Calculated properties

LuGe2TaO8 (I-4), nitrogen incorporated on the oxygen sublattice (NO) (site 2 of 2), 1 out of 16 by r2SCAN => substitution energy E_sub 4.65 eV
Ga2SSeTe (Cm), chlorine incorporated on the sulfur sublattice (ClS), 1 out of 6 by HSE06 => substitution energy E_sub 1.14 eV
In4GaAl3Sb8 (R3m), Pb substituting for In (site 1 of 2), 1 in 8 by r2SCAN => substitution energy E_sub 1.14 eV
CsCl-type InPd, chromium incorporated on the palladium sublattice (CrPd), 1 out of 16 by r2SCAN => substitution energy E_sub 1.62 eV
Sc4Pd2CuGa (R-3m), Al substituting for Ga, 1 in 4 by HSE06 => substitution energy E_sub 0.37 eV
InGaSb2 (Pmc21), Al substituting for In, 1 in 8 by HSE06 (remark: doubtful: it includes the strain energy of another functional's geometry) => substitution energy E_sub -0.12 eV
InAgGeS4 (I-4), selenium incorporated on the sulfur sublattice (SeS), 1 out of 20 by PBEsol => substitution energy E_sub 0.18 eV
Ba2RuInO6 (Fm-3m), Sn substituting for In, 1 in 4 by MACE-MPA-0 (machine-learned potential) (remark: not the ground state) => substitution energy E_sub -0.24 eV
Ag2Mg9Sr (P6/mmm), copper incorporated on the silver sublattice (CuAg), 1 out of 12 by BEEF-vdW (remark: doubtful: it includes the strain energy of another functional's geometry) => substitution energy E_sub 0.23 eV
Ti3Nb2HfC6 (C2/m), silicon incorporated on the carbon sublattice (SiC) (site 2 of 2), 1 out of 18 by r2SCAN => substitution energy E_sub 3.37 eV
CaAu6Zn6 (C2/m), Ga substituting for Zn (site 2 of 2), 1 in 12 by PBEsol => substitution energy E_sub 0.11 eV
ScNi2Al3 (P63/mmc), Au substituting for Ni, 1 in 16 by AM05 (remark: doubtful: it includes the strain energy of another functional's geometry) => substitution energy E_sub 0.44 eV
Hg2Cd3SeTe4 (R3m), chlorine incorporated on the tellurium sublattice (ClTe) (next to 1 Cd and 3 Hg), 1 out of 16 by BEEF-vdW => substitution energy E_sub -0.58 eV
cinnabar-type HgSe (P3221), Sn substituting for Se, 1 in 12 by HSE06+D3(BJ) (remark: doubtful: it includes the strain energy of another functional's geometry) => substitution energy E_sub 1.76 eV
AlB2-type magnesium diboride (P6/mmm), sodium incorporated on the magnesium sublattice (NaMg), 1 out of 8 by HSE06 => substitution energy E_sub 1.82 eV
Zn3Ca5 (Fmmm), copper incorporated on the zinc sublattice (CuZn) (8-fold site), 1 out of 12 by PBEsol => substitution energy E_sub 0.45 eV
CoV3Ta2 (R-3m), niobium incorporated on the vanadium sublattice (Nb(V)), 1 out of 12 by r2SCAN => substitution energy E_sub 0.71 eV
Cu2VZrGe4 (P4mm), indium incorporated on the germanium sublattice (In(Ge)) (next to 4 Cu and 4 V), 1 out of 16 by r2SCAN+SOC (remark: doubtful: it includes the strain energy of another functional's geometry) => substitution energy E_sub 0.51 eV
FeSn2 (iron distannide) (Fmmm), calcium incorporated on the tin sublattice (CaSn) (site 1 of 2), 1 out of 24 by r2SCAN => substitution energy E_sub -0.69 eV
AgBC4N4 (silver tetracyanoborate) (P-43m), antimony incorporated on the boron sublattice (SbB), 1 out of 4 by MS0 (remark: doubtful: it includes the strain energy of another functional's geometry) => substitution energy E_sub 4.13 eV
cubic magnesium nitride, selenium incorporated on the magnesium sublattice (SeMg), 1 out of 24 by r2SCAN => substitution energy E_sub 4.68 eV
Bi2FeMgO6 (R3), scandium incorporated on the magnesium sublattice (ScMg), 1 out of 4 by r2SCAN (remark: doubtful: the cells may differ in a second way, such as a distortion that only some of them made, so their differences needn't come from the stated change) => substitution energy E_sub -4.09 eV
W2VB2 (P4/mbm), hafnium incorporated on the vanadium sublattice (Hf(V)), 1 out of 6 by PBEsol => substitution energy E_sub 1.36 eV
YB6 (Pm-3m), K substituting for Y, 1 in 4 by r2SCAN+rVV10 (remark: doubtful) => substitution energy E_sub 1.14 eV
AlIn3As2Sb2 (Cm), germanium incorporated on the antimony sublattice (GeSb) (site 1 of 4), 1 out of 8 by PET-MAD-S 1.6 (machine-learned potential) => substitution energy E_sub 0.76 eV
In3Sr9O2 (P-3m1), calcium incorporated on the strontium sublattice (CaSr) (12-fold site), 1 out of 18 by MACE-MPA-0 (machine-learned potential) => substitution energy E_sub -0.07 eV
GaZrSe (P4/nmm), sulfur incorporated on the selenium sublattice (SSe), 1 out of 8 by SCAN (remark: doubtful: it includes the strain energy of another functional's geometry) => substitution energy E_sub -0.47 eV
CuAg2Co (Pmm2), zinc incorporated on the copper sublattice (ZnCu), 1 out of 8 by PBEsol => substitution energy E_sub -0.56 eV
ZnIn2S2Se2 (P1), As substituting for S (site 2 of 2), 1 in 10 by r2SCAN+D3(BJ)-ATM (remark: doubtful: it includes the strain energy of another functional's geometry) => substitution energy E_sub 2.08 eV
K4Cu2SbBi (Amm2), silicon incorporated on the antimony sublattice (SiSb), 1 out of 4 by PET-OMat-S (machine-learned potential) => substitution energy E_sub 1.67 eV
Sc6InGa (P4/mmm), Si substituting for Ga, 1 in 4 by LDA (remark: doubtful: it includes the strain energy of another functional's geometry) => substitution energy E_sub -0.41 eV
GaIr5Mg2B2 (P4/mbm), cobalt incorporated on the iridium sublattice (CoIr) (4-fold site), 1 out of 20 by PBEsol => substitution energy E_sub 0.27 eV